Computed values

According to r²SCAN+rVV10, polar orthorhombic (Pca21) ZrO2 with Zn on 3.12% of the cation sites and compensating vacancies on 1.56% of the O sites ((111) film at -2% biaxial strain, one quasi-random Zr31ZnO63 cell, uniform polarization reversal through the tetragonal structure) (remark: not checked against measurements) has an energy barrier for polarization reversal of 26.9 meV per formula unit, an E_reversed − E_initial (dopants fixed in place) of 9.6 meV per formula unit, a P_s along c (ΔP/2) of 52.2 μC/cm2 and a P_s along the film normal of 31.2 μC/cm2.
At the DD-r²SCAN level, indium on a lattice site next to phosphorus on a lattice site in germanium (Ge) (in its lowest form at each charge) shows a triply degenerate eigenvalue of the elastic dipole tensor (q = 0, > 0 for dilatation of the crystal) of 3.0 eV.
At the r²SCAN molecular dynamics level, the recoil ejection of Ru from the surface of Ru(0001), with a quarter layer of O in hcp hollows (2×2) (kick along the outward normal to the Ru atom, which has 9 Ru-Ru bonds to the surface and lies 1.23 Å below the highest atom, 1.01 nm² cell at 0 K, one trajectory after a recoil of 8.108 eV) shows a vertical rise Δz of Ru at 14.69 fs of 0.56 Å, a vertical rise Δz of Ru at 27.32 fs of 1.01 Å, a vertical rise Δz of Ru at 43.9 fs of 1.54 Å, a vertical rise Δz of Ru at 61.88 fs of 2.04 Å, a vertical rise Δz of Ru at 82.88 fs of 2.53 Å and a vertical rise Δz of Ru at 109.87 fs of 3.03 Å.
At the optB88-vdW//rev-vdW-DF2 level, SiH4* → SiH3* + H* on Si-terminated C54-TiSi2(111) with 6.6 I/nm² preadsorbed (1.36 nm² cell) (remark: not checked against measurements; the surface itself rearranges; an adsorbed state may be short-lived) shows a ΔE_rxn (species adsorbed separately) of 0.43 eV.
According to HISS + transition-state theory with a kT/h prefactor, an O vacancy near the interface of a-Al2O3 on ML WSe2 (1.7 Å into the amorphous Al2O3 from interface 1, total charge +2, reaction: H in the O vacancy + H on a nearby anion → the vacancy + H2) (remark: one path at one site in one model; the vacancy has moved by the end; may include a change elsewhere in the stack; a higher saddle may be missing; more than one step, with one saddle converged; not checked against measurements) has a log10 k_r (s⁻¹, ZPE-corrected, T = 125 °C) of -16.1 and a log10 k_r (s⁻¹, ZPE-corrected, T = 400 °C) of -4.0.
At the HISS level, interstitial Zr in monoclinic ZrO2 [P21/c] (net spin 0 μB at charge 0 and 1 μB at charge -1, in a metastable form at charge 0) (remark: a lower electronic state was found; one vibration describes it poorly; from an extrapolated curve; such values missed their lab check) shows a Huang–Rhys factor for lattice relaxation after the charge-state change 0 → -1, evaluated in charge state -1 of 29.
According to r²SCAN+rVV10 on rescaled rev-vdW-DF2 geometries, outward diffusion of O at the Si/Ti-terminated TiSi(210) surface (axes b < c < a, 1.0 O atoms/nm², from its most stable site 2.15 to 4.3 Å deep to that up to 2.15 Å deep) (remark: not checked against measurements) has an overall activation energy (no ZPE) of 0.31 eV.
At the r²SCAN+rVV10 level, zinc blende Zn0.67Mg0.33O with Se on 2.08% of the anion sites (stress-free, one quasi-random Zn32Mg16O47Se cell) (remark: not checked against measurements) shows a unit-cell edge length a of 4.563 Å.
At the PBEsol level, the band of the antisymmetric N-H stretch of NH2 bonded to Si (one mode per cell) at the reacting site after the step N-H* + HfBr4 → N-HfBr3* + HBr on β-Si3N4(0001) with 6.0 NH2 and 6.0 NH per nm² (1.5 nm² cell) (remark: not checked against measurements; the product may have lower forms) shows an out-of-plane IR intensity per cell of 3.8 km/mol.
According to HSE06, an N dangling bond (backed by two Si) with added F near the interface of Si3N4 on the polar faces of GaN (1.8 Å into the amorphous Si3N4 from interface 2, the N face, (000-1), of GaN against Si3N4) (remark: one site in one model; the passivant doesn't stay bonded at the defect; the defect moves or rebonds away from this site) has a net spin magnetic moment in charge state -1 of 1 μ_B, a distance from the F atom to its nearest bonded neighbor, Si, in the -1 charge state of 1.601 Å, an IAO atomic charge of F for the defect in charge state -1 of -0.53 e and a largest Hirshfeld atomic magnetic moment, on N, in charge state -1 of 0.69 μ_B.
At the rev-vdW-DF2 level, the reaction NbCp(CO)4(g) + 4 SiH3Cl(g) → NbSi2(s) + 2 SiH2Cl2(g) + 5/3 CH3CCH(g) + 4 CO(g) + 19/6 H2(g) (remark: this method missed its lab check, putting depositions too far uphill) shows a ZPE-uncorrected reaction energy (electronic energies only) of 3.95 eV, a free energy change of the reaction at 200 °C, 1 bar of each gas of -0.15 eV, a free energy change of the reaction at 300 °C, 1 bar of each gas of -0.94 eV and a free energy change of the reaction at 400 °C, 1 bar of each gas of -1.73 eV.
According to r²SCAN on HSE06 geometries, substitutional phosphorus on the silicon site next to substitutional yttrium on the zirconium site in zirconium(IV) silicate (ZrSiO4) [I41/amd, tetragonal] (charge +1, spin 1/2, about Cs symmetry) has a total net spin on oxygen atoms of 1.06 electrons, a total net spin on phosphorus atoms of 0.00 electrons, a total net spin on silicon atoms of -0.03 electrons, a total net spin on yttrium atoms of 0.00 electrons and a total net spin on zirconium atoms of -0.03 electrons.